First-principles data

1. monoclinic hafnium oxide in P2_1/c, La substitutional on Hf (LaHf), net spin 1 μB at charge 0 and 0 μB at charge -1: HISS (remark: this method missed its lab check) ε(0/−) − Ev 1.18 eV, Ec − ε(0/−) 5.39 eV